RPBE predicts that a single adsorbed Co atom on Co(0001) surface-alloyed with In to 25% of the top layer (remark: the added element's arrangement is assumed) has a nearest-neighbor Co distance at the saddle point of the minimum-barrier hop of 2.15 angstrom, a z_TS − z_top(clean) for the lowest-barrier hop of 0.97 angstrom, a net Bader charge at the saddle point of the lowest-energy hopping path of 0.03 e and an abs(m_s) of the adatom from Hirshfeld partitioning, saddle point of the lowest-barrier hop of 1.93 μ_B.